First-principles data

HSE06 run on Ga dangling bond with N_3 back-bonding and an added O, near the Si3N4/GaN interface on the polar faces, 0.6 Å into the GaN from interface 1, the Ga face, (0001), of GaN against Si3N4 (remark: one site in one model; shallow levels aren't counted; a lower structure may be missing; the passivant also bonds to other atoms) finished: defect charge q stable over the whole GaN bandgap = -1 e